Calculated properties

SevenNet-0 (machine-learned potential) run on BaCaPb2Sn4O12 in P4/mmm, No. 123 finished: volume = 14.1 Å³/atom